First-principles data

monoclinic ordered In0.5Sc0.5N in No. 8 | GGA-PBEsol | formation energy: -0.9 eV/atom
tetragonal BaMnPBi in No. 139 | GGA-PBE (remark: not the ground state) | formation energy: -0.5 eV/atom
orthorhombic WMo5C6 in No. 38 | MACE-MPA-0 (machine-learned potential) | formation energy: -0.1 eV/atom
trigonal TiSiC2 in No. 156 | WC (remark: doubtful: it includes the strain energy of another functional's geometry) | formation energy: -0.2 eV/atom
orthorhombic CoMnCSe in No. 31 | r²SCAN (remark: doubtful: it includes the strain energy of another functional's geometry) | formation energy: 0.1 eV/atom
monoclinic ZnSiO3 in No. 8 | GGA-PBE (remark: doubtful: it includes the strain energy of another functional's geometry) | formation energy: -1.9 eV/atom [experiment: ZnSiO3 (phase not stated): formation enthalpy -1260 kJ/mol (298 K)]
rhombohedral SnSi4CGe4 in No. 160 | LAK (remark: doubtful: it includes the strain energy of another functional's geometry) | formation energy: 0.4 eV/atom
shandite (Ni3Pb2S2) | LDA | formation energy: -0.4 eV/atom